PBEsol ΔSCF on r2SCAN+rVV10 geometries run on amorphous Al₂O₃ with 7.2 OH groups/nm², C atom (bonded to 3 H and Si; one of 3 alike) of intact adsorbed SiMe3(NMe2), surface coverage 0.90 nm⁻² (remark: not checked against measurements; one small patch, and a learned potential made the glass; the surface is metastable, as it has a lower form) finished: core-level C 1s binding-energy shift (relative to C bonded to 3 H and Si in gaseous SiMe3(NMe2)) = -0.07 eV
transition-state theory with Eckart tunneling on r2SCAN-D4//ωB97X-D3(BJ) run on TaCl₅ + (CH₃)₃CNH₂ → Ta((CH₃)₃CNH)Cl₄ + HCl (protonolysis, gas phase) (remark: the same calculation in ωB97M-V missed its lab check on rates) finished: log10 of the rate constant in cm³ molecule⁻¹ s⁻¹ (100 °C, high-pressure limit) = -19.3, log10 of the rate constant in cm³ molecule⁻¹ s⁻¹ (200 °C, high-pressure limit) = -18.4, log10 of the rate constant in cm³ molecule⁻¹ s⁻¹ (300 °C, high-pressure limit) = -17.8, log10 of the rate constant in cm³ molecule⁻¹ s⁻¹ (400 °C, high-pressure limit) = -17.3
hybrid DFT (HSE06) run on zinc-blende SiGe in F-43m, Ga on Si's site next to a vacancy of Si, an ordered alloy, net spin 1 μB at charge -2 and 0 μB at charge -3 (remark: the same atoms are lower as another defect; the pair isn't bound at some charges; such values missed their lab check) finished: relaxation energy (charge -2, from the geometry of charge -3) = 0.14 eV, Huang Rhys factor (charge -2, from the geometry of charge -3) = 9.6, effective phonon energy (charge -2, along the -2/-3 configuration coordinate) = 14 meV, relaxation energy (charge -3, from the geometry of charge -2) = 0.14 eV, Huang Rhys factor (charge -3, from the geometry of charge -2) = 9.8, effective phonon energy (charge -3, along the -2/-3 configuration coordinate) = 14 meV
r2SCAN-D4/SMD//B3LYP-D4 with no outer waters run on reaction of [Co(H₂O)₆]²⁺ with C₃H₆NO₂⁻ in water to give [Co(C₃H₆NO₂)(H₂O)₄]⁺ and 2 H₂O, ligand, in any protonation state: β-alaninate (remark: the same calculation in ωB97M-V/SMD missed its lab check; the method's mean absolute error on like measurements is 8.8 log units) finished: log10 of the binding constant at 25 °C = 13.2
HSE06 on r2SCAN geometries run on amorphous In-Ga-Zn oxide (In:Ga:Zn = 10:1:1), O atom (bonded to 4 In; 3.37 Å from the defect) at an O vacancy (charge 0; the missing O was bonded to 2 In and 1 Zn; nearest metals In at 1.7 Å, In at 1.9 Å, Zn at 2.1 Å, In at 3.4 Å and In at 3.5 Å) (remark: such values missed their lab check; a learned potential made the glass; it may ionize in a larger cell) finished: quadrupole coupling C_Q of ¹⁷O = 2.25 MHz
RPBE on rescaled rev-vdW-DF2 geometries run on subsurface interstitial P under the Si-terminated C54-TiSi2(111) surface, axes a < b < c, 1.5 P atoms/nm², most stable site 2.15 to 4.3 Å deep (remark: the same calculation in rev-vdW-DF2 missed its lab check on pure metals; the clean surface is partly reconstructed; metastable, as a structure with a displaced host atom lies over 1 eV lower) finished: absorption energy (P taken from gaseous PH3 minus 3/2 H2, negative if exothermic) = 2.85 eV, energy relative to P on the surface = 3.35 eV
RPBE//rev-vdW-DF2 run on the reaction NH2NH* → NH2N* + H* on Ir(211) (remark: not checked against measurements) finished: reaction energy (each species adsorbed separately) = -0.53 eV
transition-state theory on optB88-vdW//r2SCAN+rVV10 run on methylated amorphous SiO2 (a model of SiOCH), with 2.8 Si-CH3 and 1.4 OH per nm², reaction [C4H9O3P]H* + HfCl4 → [C4H9O3P]HfCl3* + HCl at a full inhibitor layer of butylphosphonic acid (bound by BuPO3H2 + OH* → PC4H10O3* + H2O; 0.7 per nm²), 1.45 nm² cell, gas at 10 Pa (remark: not checked against measurements; a chelated product may be lower; no saddle was found; one patch of a glass that a learned potential made; the products lie above the transition state; the slab may have a lower form; with estimated vibrations) finished: log10 of the net rate per site in s⁻¹, ignoring competing reactions (150 °C) = 1.8, log10 of the net rate per site in s⁻¹, ignoring competing reactions (250 °C) = 4.0, log10 of the net rate per site in s⁻¹, ignoring competing reactions (350 °C) = 4.1
r2SCAN ΔSCF run on amorphous In-Ga-Zn-O (In:Ga:Zn = 3:1:2), In atom (with a share of the trapped electrons; neighbours O at 2.03, 2.17 and 2.17 Å; nearest metal In at 2.67 Å; 4.28 Å from the defect) at interstitial H (charge -1; as a hydroxyl; nearest metals Zn at 2.5 Å, Ga at 2.6 Å, Zn at 2.6 Å, Zn at 2.6 Å and In at 2.7 Å) (remark: not checked against measurements; a learned potential made the glass; it may ionize in a larger cell; metals trap two of the electrons, and in HSE06 such forms are almost never as stable as charge +1; includes a lasting rearrangement of the glass; without the cell's charged background, about 0.2 eV higher per unit of positive charge) finished: core-level In 3d binding-energy shift (relative to its element's mean in the defect-free film) = -0.33 eV
DFT (r2SCAN) run on amorphous InGaZnO4 (cooled at 3 K/ps), O atom (neighbours Zn at 1.96 Å (which has 4 O), In at 2.04 Å (4 O), In at 2.13 Å (6 O), Zn at 2.15 Å (3 O); 2.62 Å from the defect) at an O vacancy (charge 0; the missing O was bonded to 1 In, 1 Ga and 2 Zn; nearest metals Zn at 1.7 Å, Ga at 1.8 Å, Zn at 2.3 Å, In at 2.4 Å and Zn at 2.9 Å) (remark: such values missed their lab check; a learned potential made the glass) finished: quadrupole coupling C_Q of ¹⁷O = -3.43 MHz, field-gradient asymmetry η = 0.78
transition-state theory with Eckart tunneling on PW6B95-D3(BJ)//ωB97X-D3(BJ) run on gas-phase formation of Nb(SiH₃)(CH₃)₃Cl and SiH₃Cl from Nb(CH₃)₃Cl₂ and Si₂H₆ by silylation (remark: not checked against measurements) finished: log10 of the rate constant in cm³ molecule⁻¹ s⁻¹ (100 °C, high-pressure limit) = -37.0, log10 of the rate constant in cm³ molecule⁻¹ s⁻¹ (200 °C, high-pressure limit) = -32.4, log10 of the rate constant in cm³ molecule⁻¹ s⁻¹ (300 °C, high-pressure limit) = -29.4, log10 of the rate constant in cm³ molecule⁻¹ s⁻¹ (400 °C, high-pressure limit) = -27.3
RPBE run on Mg at the Al(111)/TiN(111) coincidence interface with Ti-terminated TiN, interfacial solute density of one atom per 0.90 nm², 13:12 surface cells in coincidence at 16.1°, TiN side strained by -1.7% and -1.7% (remark: the same calculation in r2SCAN missed its lab check; an idealized interface, with no sites tried inside the TiN; the fracture surfaces are metastable; the conductor would break within itself first) finished: Rice-Wang change in the work of separation per solute atom (negative if embrittling) (solute on the Al fracture surface) = -0.63 eV
PBE0-D3(BJ) run on gas-phase reaction Si(NEt2)4 → Si(NHEt)(NEt2)3 + C2H4 finished: magnitude of the transition state's imaginary frequency = 586 cm-1, C-H distance in the transition state (breaking bond) = 1.798 Å, N-C distance in the transition state (breaking bond) = 1.575 Å, N-H distance in the transition state (forming bond) = 1.110 Å
ωB97M-V//r2SCAN+rVV10 with a CCSD(T) cluster correction run on Si(100)-(2×1), with one H on each dimer atom, etch step (*O)2(*SiH)SiH + HCl(g) → (*O)2SiHCl + *SiH2 (HCl breaking the Si-Si dimer bond; O inserted in two of its back bonds), 1.18 nm² cell (remark: r2SCAN+rVV10 missed its lab check on barriers) finished: activation barrier (from the adsorbed state) = 1.49 eV, transition-state energy (relative to the separated reactants) = 1.37 eV, reverse barrier = 2.92 eV, overall barrier (largest rise from any state to a later one) = 1.49 eV
TASK on r2SCAN geometries run on Ge-substituted 4H-SiC (P63mc, 2.08% of Si atoms replaced, dopant density 1.0×10²¹ cm⁻³), charge-neutral periodic doping, hexagonal site bonded to 4 carbon atoms, cell fixed to the undoped r2SCAN lattice, dopant site symmetry 3m, no spin-orbit interaction (remark: not checked against measurements; another form is close in energy, and other methods may prefer it) finished: shift of the valence band edge on doping (aligned at the host's cores) = 0.006 eV, spectral weight kept by the valence band edge = 99 %, share of the valence band edge on Ge = 0.7 %, shift of the conduction band edge on doping (aligned at the host's cores) = 0.018 eV, spectral weight kept by the conduction band edge = 99 %, share of the conduction band edge on Ge = 1.4 %
harmonic transition-state theory on optB88-vdW//rev-vdW-DF2 run on Cl₂* → 2 Cl* on the Si-terminated (111) surface of NiSi₂ (remark: the same calculation in rev-vdW-DF2 missed its lab check on barriers; no saddle, as the path falls straight to the products; a reactant or product has no intact minimum) finished: log10 of the backward rate constant in s⁻¹ (300 °C, per site at unit coverages) = -19.0
HSEsol run on Si2N2O in Cmc21, C on N's site, in its lowest form at each charge (remark: not checked against measurements) finished: lowest principal value of the elastic dipole (positive if it expands the crystal) (charge -1, Fermi level at the valence band top) = 3.1 eV, middle principal value of the elastic dipole (positive if it expands the crystal) (charge -1, Fermi level at the valence band top) = 7.2 eV, highest principal value of the elastic dipole (positive if it expands the crystal) (charge -1, Fermi level at the valence band top) = 8.9 eV
LAK on r2SCAN geometries run on indium gallium oxide (amorphous, 3 In per 1 Ga), In atom (bonded to 5 O; 3.46 Å from the defect) at interstitial H (charge +1; as a hydroxyl; nearest metals Ga at 2.5 Å, In at 2.7 Å, Ga at 2.9 Å, Ga at 3.2 Å and In at 3.2 Å) (remark: such values missed their lab check, which had only other elements; a learned potential made the glass) finished: quadrupole coupling C_Q of ¹¹⁵In = 299 MHz
LAK ΔSCF on r2SCAN geometries run on gallium zinc oxide (amorphous, 1 Ga per 2 Zn), O atom (neighbours Ga at 1.80 Å (which has 4 O), Zn at 1.88 Å (4 O), Zn at 1.93 Å (5 O)), pristine, quenched model 2 (remark: not checked against measurements; a learned potential made the glass) finished: core-level O 1s binding-energy shift (relative to its element's mean in the defect-free film) = -0.46 eV
ωB97M(2)//PBE0-D3(BJ) run on the gas-phase reaction Hf(NMe2)4(py) → Hf(NMe2)4 + pyridine, py: pyridine (remark: not checked against measurements) finished: bond dissociation enthalpy at 298 K = 62.2 kJ/mol
optB88-vdW//r2SCAN+rVV10 run on bare (0001) face of ruthenium, reaction HfCp(NMe2)3 → Hf(C5H5)(NMe2)2* + NMe2* (HfCp(NMe2)3 = (cyclopentadienyl)tris(dimethylamido)hafnium) at a full inhibitor layer of 1,2,4-triazole (bound by triazole → C2H3N3*; 3.8 per nm²), A = 1.57 nm² per cell (remark: not checked against measurements; a structure isn't fully relaxed; from a constrained structure, not a true saddle; the inhibitors move aside, over an unknown barrier) finished: transition-state energy (relative to the separated reactants) = 1.95 eV, activation barrier (from the adsorbed state) = 3.04 eV, shift of the transition-state energy by the inhibitor (inhibited less uninhibited surface, each at its best site) = 3.65 eV
transition-state theory on r2SCAN+rVV10 (no better than guessing on published processes) run on clean Cu(111) compared with amorphous TiO₂ with an OH density of 4.1 nm⁻², initial uptake of HfCl4 after the inhibitor trimethoxy(propyl)silane (100 Pa; a layer with a one-molecule gap in each cell wherever it stays), precursor pressure of 10 Pa (remark: this method missed its lab check on sticking probabilities; first steps on ideal surfaces, not a film's selectivity; one patch of a glass that a learned potential made; the limits are for a further step that takes 1 s or no time; this approach missed its lab check on selectivity; uptake on TiO2 may be too high) finished: lower limit of log10 of the uptake rate on Cu(111) over that on TiO2 (150 °C) = -3.0, lower limit of log10 of the uptake rate on Cu(111) over that on TiO2 (250 °C) = -5.5, lower limit of log10 of the uptake rate on Cu(111) over that on TiO2 (350 °C) = -7.2, upper limit of log10 of the uptake rate on Cu(111) over that on TiO2 (150 °C) = 0.0, upper limit of log10 of the uptake rate on Cu(111) over that on TiO2 (250 °C) = 0.0, upper limit of log10 of the uptake rate on Cu(111) over that on TiO2 (350 °C) = 0.0
harmonic transition-state theory on optB88-vdW//rev-vdW-DF2 run on Al(CH₃)ClI* → Al(CH₃)I* + Cl* on the Al-terminated θ-CuAl₂(001) surface (remark: the same calculation in rev-vdW-DF2 missed its lab check on barriers) finished: log10 of the forward rate constant in s⁻¹ (200 °C) = 9.3, log10 of the forward rate constant in s⁻¹ (300 °C) = 10.0, log10 of the forward rate constant in s⁻¹ (400 °C) = 10.5, log10 of the backward rate constant in s⁻¹ (300 °C, per site at unit coverages) = 10.1, log10 of the reaction probability per collision from the gas (300 °C) = 0.0
PBE0-D3(BJ)/SMD//B3LYP-D4 run on aqueous-phase Si–O bond-breaking reaction between HF and Si(OH)₂F-OH, 1 M etchant, 3 more waters treated explicitly, associative channel (remark: this method missed its lab check; in ωB97M-V/SMD it lies below a neighboring minimum, so is no barrier from that side) finished: Gibbs energy of the second transition state relative to the separated reactants (H transfer, 25 °C) = 19.9 kJ/mol